formula	space group	system	theory	remark	highest phonon wavenumber at q = 0 (without LO–TO splitting) [1/cm]	measured
K₂PdCl₄	P4/mmm	-	rev-vdW-DF2	without LO-TO splitting	321	highest zone-centre phonon = 336 cm⁻¹ (vibrational spectroscopy)
Pb₃HfZr₂O₉	P3m1	+3% biaxial strain in the (0001) plane, other dimensions held	GGA-PBEsol	without LO-TO splitting	711	-
NiTi	P2₁/m	-4.5% biaxial strain in the (010) plane, other dimensions held	MEAM (force field)	doubtful: it relaxed to a cell whose proportions differ from the given one's by over 8%; without LO-TO splitting	336	-
Si₃C	R3m	-1% uniaxial strain along [0001]	PET-OMAD-S (machine-learned potential)	without LO-TO splitting	733	-
ZrHfO₄	I-4m2	on the lattice of ZrTiO4	GGA-PBE	without LO-TO splitting	720	-
LiCa3MgB3N6	R-3m	-	r²SCAN	without LO-TO splitting	1791	-
LaScTa₂O₈	Cm	-	GGA-PBEsol	without LO-TO splitting	893	-
Si2GeSn	Pmm2	+3% biaxial strain in the (001) plane, other dimensions held	GFN1-xTB (tight binding)	without LO-TO splitting	398	-
Ga2PSb	P-4m2	+1% biaxial strain in the (001) plane	PET-OMAD-S (machine-learned potential)	without LO-TO splitting	315	-
BeTiN₂	P-6m2	-	LDA	doubtful; without LO-TO splitting	881	-
ZrPtSi	F-43m	-	LDA	without LO-TO splitting	269	-
MgMnSn₂H₆	Amm2	-	MACE-MPA-0 (machine-learned potential)	without LO-TO splitting	3088	-
α-Zr	P63/mmc	-	SevenNet-0 (machine-learned potential)	without LO-TO splitting	100	-
Ru	-	-	revPBE	without LO-TO splitting	246	-
SnSiO₄	P-3m1	-	SevenNet-0 (machine-learned potential)	without LO-TO splitting	1128	-
W₃Pd₂Si₄	C2/m	-	MACE-MPA-0 (machine-learned potential)	without LO-TO splitting	319	-